[transition-state theory on optB88-vdW//r2SCAN+rVV10] hydroxylated monoclinic ZrO2(-111), with 4.5 bridging OH per nm², reaction O-H* + Zr(NMe2)4 → O-Zr(NMe2)3* + HNMe2 (Zr(NMe2)4 = tetrakis(dimethylamido)zirconium), 1.33 nm² cell, gas at 10 Pa (remark: r2SCAN+rVV10 missed its lab check on sticking probabilities; a lower path may exist): log10 of the backward rate constant (s⁻¹) at 250 °C = 6.3, decadic logarithm of the reaction probability per incident molecule at 250 °C = 0.0
[RPBE + a Boltzmann size-effect model] L10 AuCu, (110) single crystal, in-plane transport perpendicular to [001], fully diffuse surface scattering (p = 0) (remark: not checked against measurements; its bulk resistivity comes from a calculation that missed its lab check; the lattice has imaginary phonons at 295 K in one or more functionals): line resistivity at 295 K (5 nm CD, aspect ratio 1) = 20.1 micro-ohm cm, line resistivity at 295 K (10 nm CD, aspect ratio 1) = 11.6 micro-ohm cm, line resistivity at 295 K (20 nm CD, aspect ratio 1) = 7.28 micro-ohm cm
[B2GP-PLYP-D3(BJ)//ωB97X-D3(BJ)] gaseous MoO⁺, quartet, cation of: molybdenum monoxide (remark: a ground state's spin is unsure): relative electronic energy of the doublet state (quartet = 0) = 0.15 eV
[optB88-vdW//r2SCAN+rVV10] a-WO₃ with 4.1 OH/nm² (W native oxide model), tricarbonyl(trimethylenemethane)ruthenium adsorbed on a full inhibitor layer of (dimethylamino)trimethylsilane (bound by SiMe3(NMe2) + H* → SiC3H9* + C2H7N; 2.7 per nm²), cell footprint 1.46 nm² (remark: not checked against measurements; one patch of a glass that a learned potential made): adsorption energy for molecular (undissociated) adsorption, negative if favourable = -0.63 eV
[rev-vdW-DF2] the reaction O2* → 2 O* on Al/Rh-terminated RhAl(110) (remark: not checked against measurements): energy of reaction with all species adsorbed separately = -4.45 eV
[RPBE on r2SCAN+rVV10 geometries] a shorted capacitor of polar (Pca21) Hf0.5Zr0.5O2 (001) between Ti-ended TiN(111) electrodes, 6 cation planes thick, ordered alloy, rock-salt TiN strained to fit the film, abrupt single-domain model, polarization counted from cubic fluorite (remark: not checked against measurements; the film is so thin that its interfaces distort its middle; the film became distorted at an interface): out-of-plane electric field in the film (negative when opposite to the polarization) = -2.5 MV/cm
[r2SCAN+rVV10] initially bare Al(111), after adsorbing 1.2 S per nm², 0.83 nm² cell (remark: from a provisional projection): pre-modification mean ICOHP of the Al-Al back bonds that survive, at surface Al that becomes bonded to 1 added S = -1.97 eV, mean ICOHP of the intact Al–Al back bonds after modification, for surface Al bonded to 1 added S = -1.70 eV
[HISS + transition-state theory with r2SCAN prefactors] interstitial H in amorphous In-Ga oxide (In:Ga = 3:1), 180-atom sample no. 4 (remark: a learned potential made the glass; the activation energy is too high, to judge by measurements; the highest saddle's energy is only estimated): log₁₀ D_q (cm² s⁻¹), q = +1, at 100 °C = -15.6, log₁₀ D_q (cm² s⁻¹), q = +1, at 200 °C = -12.7, log₁₀ D_q (cm² s⁻¹), q = +1, at 300 °C = -10.8, log₁₀ D_q (cm² s⁻¹), q = +1, at 400 °C = -9.6
[transition-state theory with Eckart tunneling on PW6B95-D3(BJ)//ωB97X-D3(BJ)] ligand redistribution PtCl₂(CO)₂(g) + SiH₂Cl₂(g) → PtHCl(CO)₂(g) + SiHCl₃(g) (remark: not checked against measurements): log10 k at 100 °C (high-pressure limit, k in cm³ molecule⁻¹ s⁻¹) = -29.5, log10 k at 200 °C (high-pressure limit, k in cm³ molecule⁻¹ s⁻¹) = -26.5, log10 k at 300 °C (high-pressure limit, k in cm³ molecule⁻¹ s⁻¹) = -24.5, log10 k at 400 °C (high-pressure limit, k in cm³ molecule⁻¹ s⁻¹) = -23.1
[HSE06 on r2SCAN geometries] a-InGaZnO₄ obtained at a quenching rate of 270 K ps⁻¹, O atom (bonded to 2 In and 1 Ga; 2.26 Å from the defect) at an O vacancy holding two H (charge +2; as one H on metal and a hydroxyl; the missing O was bonded to 1 In, 1 Ga and 2 Zn; nearest metals Ga at 1.8 Å, In at 2.1 Å, Zn at 2.4 Å, Zn at 2.5 Å and In at 3.5 Å) (remark: such values missed their lab check; a learned potential made the glass): oxygen-17 quadrupolar coupling C_Q = 4.68 MHz
[PBE0-D3(BJ)//ωB97X-D3(BJ)] the gas-phase dissociative ionization e⁻ + LaCl → La⁺ + Cl + 2 e⁻ (remark: not checked against measurements; a ground state's spin is unsure; an atom's spin-orbit lowering may be too small): 0 K thermochemical limit for the reaction = 10.58 eV
[r2SCAN+rVV10] TiO₂ in non-crystalline form, reaction Ti-O + H2 → Ti-H + H-O of one molecule with one Ti-O bond, one representative bond, d(Ti–O) = 1.92 Å, forming ∠Ti–O–Ti = 97° and 155°, attacked Ti bound to 6 O, leaving O to 3 Ti (remark: barely checked against measurements; a learned potential made the glass; other bonds change too; probably about 0.2 eV too low, to judge by coupled cluster on molecules; the search is unsure in glasses with a metal; reducing the cations instead may be far more favourable; the attacked bond doesn't fully break): reaction barrier measured from the free molecule and the empty glass = 2.07 eV, energy barrier relative to the most stable pre-reaction complex at the bond = 1.40 eV